rock salt Al0.75Sc0.25N with P on 2.08% of the anion sites, unstressed, disorder represented by a single Al$_{36}$Sc$_{12}$PN$_{47}$ quasirandom cell
functional: HSE06 on r2SCAN+rVV10 geometries
remark: this method missed its lab check
theoretical band gap (counting any defect levels): 2.72 eV

polar orthorhombic (Pca21) Hf$_{0.25}$Zr$_{0.75}$O$_2$ with Y on 6.25% of the cation sites and compensating vacancies on 1.56% of the O sites, stress-free boundary conditions, one quasirandom Zr$_{23}$Hf$_7$Y$_2$O$_{63}$ simulation cell, whole-cell polarization switching that swaps polar and spacer layers
functional: HSE06 on r2SCAN+rVV10 geometries
theoretical band gap (at the transition state): 5.23 eV